r2SCAN predicts that the Holt IDB on the (10-10) plane of hexagonal GaAs (P6_3mc, #186) has an expansion normal to the fault plane of 0.051 Å.
r2SCAN predicts that the generalized stacking fault at half of the 1/6[11-2] displacement on (111) in a random fcc Cu0.917Au0.083 alloy (no segregation) (remark: rough) has an expansion normal to the fault plane of 0.06 Å.